crystal, symmetry, case, theory, result
AlInP2, "P3m1, no. 156", under biaxial strain of +1% in the (0001) plane, PBE, a 4.082 angstrom; lattice parameter c 13.25 angstrom; mass density 3.540 g cm⁻³; average nearest-neighbour interatomic distance 2.454 angstrom; shortest bond length from P to its first coordination sphere 2.384 angstrom; longest P bond length in the first coordination shell 2.588 angstrom
zinc silicon nitride, "P-6m2, no. 187", -, rev-vdW-DF2, a 3.178 angstrom; lattice parameter c 5.518 angstrom; mass density 4.180 g cm⁻³; average nearest-neighbour interatomic distance 1.835 angstrom; shortest bond length from Si to its first coordination sphere 1.835 angstrom; longest Si bond length in the first coordination shell 1.835 angstrom
MoNbRu6, "P4/mmm, no. 123", under biaxial strain of +2% in the (001) plane, r2SCAN, a 3.930 angstrom; lattice parameter c 7.543 angstrom; mass density 11.34 g cm⁻³; average nearest-neighbour interatomic distance 2.708 angstrom; shortest bond length from Ru to its first coordination sphere 2.692 angstrom; longest Ru bond length in the first coordination shell 2.779 angstrom
Mo4SSe7, "P3m1, no. 156", under biaxial strain of +1% in the (0001) plane, r2SCAN+D3(BJ), a 3.318 angstrom; lattice parameter c 25.72 angstrom; mass density 6.560 g cm⁻³; average nearest-neighbour interatomic distance 2.513 angstrom; shortest bond length from Se to its first coordination sphere 2.529 angstrom; longest Se bond length in the first coordination shell 2.537 angstrom